Simulation summary

We ran HSE06 hybrid DFT on C replacing B paired with O replacing N (C_B–O_N) in BN in F-43m, cubic (charge -1, spin 1/2, about Cs symmetry, nucleus: B with 1 O at 1.52 Å, 2 N at 1.57 Å and 1 C at 1.58 Å, 1.58 Å from the atom with the most spin) and found that its quadrupole coupling eQVzz/h of ¹¹B is -1.66 MHz, its field-gradient asymmetry η is 0.63, its net spin on the atom (in its Voronoi cell) is -0.005 electrons, its net s spin on the atom (in its PAW sphere) is -0.003 electrons and its net p spin on the atom (in its PAW sphere) is -0.013 electrons.